Simulation summary

PET-OMAD-S (machine-learned potential) gives Se (C2/m) (remark: doubtful: it includes the strain energy of another functional's geometry) an energy difference ΔE with respect to the P3121 phase of 90.69 meV/atom.